Simulation summary

[PBEsol] a-Si3N4 with NH2 and NH surface densities of 4.3 and 4.3 nm⁻², band of the antisymmetric N-H stretch of weakly hydrogen-bonded NH2 bonded to Si (one mode per cell) at the reacting site after the step N-H* + SiMe3(NMe2) → N-SiMe3* + HNMe2, cell area 1.2 nm² (remark: one small patch, and a learned potential made the glass; the product may have lower forms): mean length of the stretching bonds = 1.027 Å
[HSE06] orthorhombic ordered Mg0.5Zn0.5O (Pmc21), nitrogen interstitial defect (N_i), atomically ordered alloy (remark: a lower state may be missing; this method missed its lab check on levels): emission width at 300 K (hole capture at charge 0) = 0.84 eV
[r2SCAN + transition-state theory] interstitial H in amorphous In-Ga-Zn oxide (In:Ga:Zn = 2:1:2), 161-atom sample no. 6 (remark: a learned potential made the glass; not checked against measurements): ratio of the proton's diffusivity to the deuteron's (at 100 °C) = 4.7, ratio of the proton's diffusivity to the deuteron's (at 200 °C) = 3.3, ratio of the proton's diffusivity to the deuteron's (at 300 °C) = 2.6, ratio of the proton's diffusivity to the deuteron's (at 400 °C) = 2.3
[LAK ΔSCF on r2SCAN geometries] In-Ga-Zn oxide (amorphous, 1:4:1 metal atomic ratio), O atom (of a hydroxyl; neighbours Ga at 2.00 Å (which has 5 O), Zn at 2.00 Å (4 O), Zn at 2.12 Å (4 O); H at 0.981 Å; 0.98 Å from the defect) at interstitial H (charge -1; as a hydroxyl; nearest metals Zn at 2.4 Å, Ga at 2.5 Å, Zn at 2.6 Å, Ga at 2.6 Å and In at 3.1 Å) (remark: a learned potential made the glass; metals trap two of the electrons, and in HSE06 such forms are almost never as stable as charge +1; includes a lasting rearrangement of the glass; without the cell's charged background, about 0.2 eV higher per unit of positive charge): core-level O 1s binding-energy shift (relative to its element's mean in the defect-free film) = 1.19 eV
[DD-RSH-CAM] orthorhombic GeAsSe (Pnna), gold interstitial defect (Au_i): distance from the Au atom to its nearest neighbour, As (charge +1) = 2.49 Å, distance from the Au atom to its nearest neighbour, Se (charge -1) = 2.42 Å
[LAK on r2SCAN+rVV10 geometries] Zn-doped γ-InSe (space group R3m), 2% Zn on the In sublattice, 3.4×10²⁰ cm⁻³, bulk vdW solid, neutral dopant array, site coordinated by 3 Se plus 1 In in the lower half of the layer (z), undoped-host lattice parameters from r2SCAN+rVV10, site point group 3m, SOC off (remark: not checked against measurements; another form is close in energy, and other methods may prefer it): Fermi level below the valence band edge = 0.215 eV, Fermi level below the conduction band edge = 1.334 eV
[r2SCAN] Cu (Fm-3m), ordered Ti-for-Cu substitution (1 per 16 Cu sites), neutral Cu15Ti cell of space group Im-3m, uniaxial tension along [110], other stress components relaxed: strain energy (at 1% tensile strain) = 0.5 meV/atom, strain energy (at 2.5% tensile strain) = 2.7 meV/atom, strain energy (at 5% tensile strain) = 9.1 meV/atom, strain energy (at 6.2% tensile strain) = 12.9 meV/atom, strain energy (at 7.5% tensile strain) = 16.8 meV/atom, strain energy (at 10% tensile strain) = 23.3 meV/atom
[transition-state theory on RPBE with PBEsol's prefactor] one Ti adatom at the A step of Rh(111), the step with a square microfacet (remark: the same calculation in r2SCAN+rVV10 missed its lab check on barriers): rate per path of hopping along the step's foot (25 °C) = 110000 s⁻¹, rate per path of hopping along the step's foot (100 °C) = 3.5e+06 s⁻¹, rate per path of hopping along the step's foot (250 °C) = 1.9e+08 s⁻¹, rate per path of hopping along the step's foot (400 °C) = 1.7e+09 s⁻¹
[transition-state theory on ωB97M-V//r2SCAN+rVV10] (01-12) surface of α-AlF3 at its hexacoordinate site, ligand transfer F* + NbCl5 → Cl* + NbFCl4, which hands Cl to a top Al atom (originally bonded to 6 F), 1.92 nm² surface cell (remark: r2SCAN+rVV10 missed its lab check on barriers; a higher saddle may lie on the way; a lower path may exist; the products lie above the transition state): log10 of the rate constant of crossing the barrier in s⁻¹ (from the adsorbed state, 150 °C) = -1.6, log10 of the rate constant of crossing the barrier in s⁻¹ (from the adsorbed state, 250 °C) = 1.2, log10 of the rate constant of crossing the barrier in s⁻¹ (from the adsorbed state, 350 °C) = 3.1
[rev-vdW-DF2] (2×1) Si(001) with H termination everywhere else, band of the Si-Si stretch of SiH2 bonded to two Si (mixed with the Si-Si stretch of SiH3 bonded to Si; one mode per cell) at the reacting site after the step Si2H6(g) → Si2H5* + H* (at the two atoms of one dimer (bare Si and bare Si)), cell area 2.4 nm² (remark: the product may have lower forms): mean length of the stretching bonds = 2.361 Å
[optB88-vdW on rev-vdW-DF2 geometries] clean rutile TiO2 (110) surface, ordered monolayer of the carboxylic acid C7HF5O2 (R-COOH → RCOO* + H*, R = pentafluorophenyl, H* on a surface anion), 2-molecule cell, 3.49 molecules/nm² (remark: not checked against measurements; sensitive to the slab's thickness): reaction energy per molecule (from the uncoated surface and the gas, negative if favourable) = -2.29 eV
[r2SCAN] 1L-NbOCl2 in the NbOI2-type phase, paraelectric structure with the lattice parameters of the polar phase, at a biaxial strain of -2% (remark: not checked against measurements): energy relative to the polar form = 1.01 meV per 8-atom cell
[DD-RSH-CAM] orthorhombic YF3, bromine atom occupying a fluorine lattice site (Br_F), 4c site, 3 Y and 8 F neighbors at an average distance of 2.63 Å (remark: a charge may not be stable): zero phonon line (electron capture at charge +1) = 8.76 eV, relaxation energy (electron capture at charge +1) = 1.59 eV, mean phonon energy (electron capture at charge +1) = 49 meV, lower bound on the Huang Rhys factor (electron capture at charge +1) = 32.8, classical barrier to nonradiative capture (electron capture at charge +1) = 8.07 eV, emission peak if radiative (electron capture at charge +1) = 7.17 eV
[optB88-vdW//rev-vdW-DF2] the reaction RhCl(CO)2* + Al* → Rh(CO)2* + AlCl* on Al/Rh-terminated RhAl(110) precovered with 15.8 Al per nm², 1.01 nm² cell (remark: the same calculation in rev-vdW-DF2 missed its lab check on clean surfaces' barriers; the surface itself rearranges; a bond is so stretched that an adsorbate may be little more than its pieces; an adsorbed state may be short-lived; it may split as it lands; no saddle, as the path falls straight to the products; the top lies below the separated reactants or products): energy of the proposed path's top above the separately adsorbed reactants = -0.34 eV
[ωB97M-V//r2SCAN+rVV10] HNMe2 adsorbed on bare monoclinic ZrO2(001), coverage 0.93 per nm², intact (remark: the surface is metastable, as it has a lower form): adsorption energy (negative if bound) = -1.65 eV
[DD-r2SCAN] GaAs, vacancy–hydrogen complex (Vac_Ga–H_i), μ_tot(q = -1) = 1 μB, μ_tot(q = -2) = 0 μB (remark: such values missed their lab check): relaxation energy (charge -1, from the geometry of charge -2) = 0.10 eV, Huang Rhys factor (charge -1, from the geometry of charge -2) = 7.5, effective phonon energy (charge -1, along the -1/-2 configuration coordinate) = 13 meV, relaxation energy (charge -2, from the geometry of charge -1) = 0.14 eV, Huang Rhys factor (charge -2, from the geometry of charge -1) = 9.2, effective phonon energy (charge -2, along the -1/-2 configuration coordinate) = 14 meV